Computed values

We ran r2SCAN on the W_Ru-C_i pair in Ru (P63/mmc, hexagonal) (96-site supercell, pair separation 3.60 Å, 2 common host neighbors, C coordinated by 6 Ru) and found that its excess relaxation volume of the pair over the two separated defects combined is 0.0 Å^3, its max. displacement of a matrix atom is 0.12 Å, its partial charge on tungsten from Bader analysis is 0.88 e, its minimum W-Ru distance is 2.63 Å, its W off-site displacement is 0.03 Å and its partial charge on carbon from Bader analysis is -0.84 e.